First-principles data

magnesium lanthanum indium nitride (MgLa2InN) in P4/mmm, tetragonal, Pb incorporated on the Mg sublattice (Pb(Mg)), 1 in 6 by PBEsol -> substitution energy 0.32 eV
Nb4Rh5As5 in I-4, Sb substituting for As (8-fold site), 1 in 15 by r²SCAN+D3(BJ)-ATM -> substitution energy 0.16 eV